Calculated properties

| Compound | Space group | Functional | ΔHf [eV atom⁻¹] |
|---|---|---|---|
| WRe16OsAs42 | Cm, no. 8 | r2SCAN+rVV10 | -0.11 |
| Sc3Zr4Ge6Te | Pmmn, no. 59 | r2SCAN+rVV10 | -0.96 |
| HfTiFe2 | P4/mmm, no. 123 | r2SCAN | -0.13 |
| Bi2Mg15Cd8Se23 | P1 | HSEsol | -1.05 |
| NaNi2AlO6 | P1 | r2SCAN+U+rVV10 | -1.59 |
| K12Cd6Te11 | Cm, no. 8 | r2SCAN+rVV10 | -0.97 |
| FeSi22O44(PO4) | P1, no. 1 | r2SCAN | -2.93 |
| Al12Hf35N25 | Amm2, no. 38 | r2SCAN | -1.39 |
| RbScI3 | P63/mmc, no. 194 | r2SCAN+rVV10 | -1.47 |
| OsSi22O44(PO4) | C2, no. 5 | r2SCAN | -2.85 |
| BeTi(AsO4)2 | I-4, no. 82 | HSE06 | -1.97 |
| Rh2GaAl | P4/mmm, no. 123 | r2SCAN | -0.94 |
| Sc5Si4N5 | P4/mmm, no. 123 | r2SCAN | -1.37 |
| Rh4Pd4Zn6Te | I4mm, no. 107 | r2SCAN | -0.47 |
| RbSc3Ta2W2O16 | P2/c, no. 13 | HSE06 | -2.92 |
| ZrCuGe | I4/mmm, no. 139 | PBEsol | -0.67 |
| BiMgZnVO6 | Ama2, no. 40 | HSEsol | -2.10 |
| CsKBa5Nb8O26 | P4/mmm, no. 123 | r2SCAN | -3.04 |
| Rb2PtTeO5 | Cmcm, no. 63 | r2SCAN | -1.29 |
| Ga23Ge2As23 | P3m1, no. 156 | r2SCAN | -0.41 |
| WSeS | P-6m2, no. 187 | r2SCAN | -0.75 |
| γ-Ca2GeO4 | - | r2SCAN | -2.80 |
| Co10Ni2BP11 | Pm, no. 6 | PBEsol | -0.64 |
| Ga16BiAs15 | P-4m2, no. 115 | r2SCANh | -0.44 |
| Zr5Ge4 | P41212 | r2SCAN | -0.92 |
| Al4W5ReN12 | Amm2, no. 38 | r2SCAN | -0.87 |
| K2SmP2S7 | C2, no. 5 | r2SCAN+rVV10 | -1.21 |
| Co7Te3O20 | P2/m, no. 10 | r2SCAN+U | -1.15 |
| BCN | Cc, no. 9 | HSE06 | -0.80 |
| Co15Ni3Pb | P-3, no. 147 | r2SCAN | 0.06 |
| NaYP2S6 | C2 | r2SCAN+rVV10 | -1.05 |
| SrCu2GeSe4 | Ama2, no. 40 | r2SCAN+rVV10 | -0.81 |